Simulation summary

[PBEsol+DMFT] Co₃MnSc₂ (space group P3̄m1): largest screened d-shell local moment in the paramagnetic phase = 3.515 μB, largest equal-time local magnetic moment of any d shell = 3.682 μB
[PBEsol] WLi₄O₅ (space group I4): E_f = -2.24 eV/atom
[PBEsol] TiCdSeO₆ (space group P3̄1c): ΘD (elastic) = 452.9 K
[PET-OMat-S (machine-learned potential)] Sn₄Co₆Pd (space group P3m1): lowest zone-center optical phonon frequency (negative if imaginary) = 52.28 cm-1
[SevenNet-0 (machine-learned potential)] Na4AgI5 (space group R-3m): average volume per atom = 33.5 Å³/atom
[HSE06] CdSr₃O₄ (space group Pm3̄m): average volume per atom = 16.1 Å³/atom
[HSE06] HfIn₂Br₂I₄ (space group C2/m): E_f = -1.03 eV/atom
[PBEsol] AlSn₄C₂Se (space group P6̄m2): E_f = 0.60 eV/atom